Computed values

tetragonal OsGaIn (I4mm, tetragonal); DFT-r2SCAN; lowest zone-center optical phonon frequency (negative if imaginary) 120.2 cm-1